Computed values

Within MACE-MPA-0+D3(BJ) (machine-learned potential), La2Sn2O5Se2 (I4/mmm) is found to have a lowest optical phonon at the zone centre (negative if imaginary) of 38.14 cm⁻¹.
Ac2SiBr2 (P-3m1) was studied in rev-vdW-DF2, where its lowest optical phonon at the zone centre (negative if imaginary) equals 56.76 cm⁻¹.
MgHgSeTe (Pmm2) was studied in r2SCAN, where its lowest optical phonon at the zone centre (negative if imaginary) equals 26.61 cm⁻¹.
Within HSE06, MnCrP2 (P63/mmc) (remark: doubtful) is found to have a lowest optical phonon at the zone centre (negative if imaginary) of -80.97 cm⁻¹.